Computed values

When tetragonal LiIn$_{2}$PS$_{2}$ (P$\bar{4}$m2, no. 115) is calculated with r2SCAN+rVV10, the energy of formation is -0.86 eV per atom.
When cubic Li$_{2}$MgTl (F$\bar{4}$3m, no. 216) is calculated with DFT (r2SCAN), the energy of formation is -0.25 eV per atom.
When hexagonal NaSnP (P6$_{3}$mc, no. 186) is calculated with DFT (r2SCAN), the energy of formation is -0.40 eV per atom.
We ran r2SCAN+rVV10 on RbHIBr (Ima2) and found that its energy of formation is -1.01 eV per atom.